Calculations on orthorhombic Ir2GaB [Cmcm, no. 63] with r2SCAN yield a minimum Ir–B interatomic distance of 2.18 angstrom and a minimum Ir–Ga interatomic distance of 2.68 angstrom.
Calculations on monoclinic MgAgAu4 [C2/m, no. 12] with r2SCAN yield a shortest Au–Au distance of 2.87 angstrom, a minimum Ag–Au interatomic distance of 2.89 angstrom and a minimum Mg–Au interatomic distance of 2.89 angstrom.
Calculations on rhombohedral YRh2Ga [R-3m, no. 166] with r2SCAN yield a minimum Rh–Ga interatomic distance of 2.50 angstrom, a minimum Y–Rh interatomic distance of 3.02 angstrom and a minimum Y–Ga interatomic distance of 3.19 angstrom.
With r2SCAN+rVV10, we obtain for BiInSnBr6 [P-31c] a minimum Bi–Br interatomic distance of 2.87 angstrom, a minimum Sn–Br interatomic distance of 2.98 angstrom and a minimum In–Br interatomic distance of 3.21 angstrom.